Simulation summary

We ran HSE06 hybrid DFT on near-interfacial nitrogen vacancy in the Al₂O₃/GaN(0001) system (6.2 Å into the GaN from interface 2 (N-face (0001̄) GaN against Al₂O₃), site bonded to 4 Ga) (remark: one site in one model; a metastable level; this method missed its lab check) and found that its vertical level above valence band of GaN (charge +3 to +2) is 1.39 eV, its relaxation energy after the vertical transition (charge +3 to +2) is 0.96 eV, its vertical level above valence band of GaN (charge +2 to +3) is -0.45 eV, its relaxation energy after the vertical transition (charge +2 to +3) is 0.88 eV and its mass-weighted displacement ΔQ between the charge states (+3/+2) is 4.0 amu^½ Å.

We ran HSE06 hybrid DFT on near-interfacial nitrogen vacancy in the SiO₂/GaN(11̄00) system (6.2 Å into the GaN from interface 2, site bonded to 4 Ga) (remark: one site in one model; a metastable level; this method missed its lab check) and found that its vertical level above valence band of GaN (charge +3 to +2) is 1.35 eV, its relaxation energy after the vertical transition (charge +3 to +2) is 0.95 eV, its vertical level above valence band of GaN (charge +2 to +3) is -0.42 eV, its relaxation energy after the vertical transition (charge +2 to +3) is 0.83 eV and its mass-weighted displacement ΔQ between the charge states (+3/+2) is 4.1 amu^½ Å.